At the PBE+D3(BJ) level, a neutral Te_Se center (next to 3 Mo) in ordered W0.5Mo0.5SeTe [P3m1] (cell size N_atoms = 24) shows an avg. 1NN radial relaxation around the defect (+ outward, − inward) of 0.051 angstrom and a greatest distance moved by any host atom of 0.051 angstrom.

According to LAK, a neutral Cs_i center in NbCs2F6 [P-3m1] (27-atom supercell, referenced to the pure elements) (remark: doubtful: it includes the strain energy of another functional's geometry) has an E_f of 0.9 eV.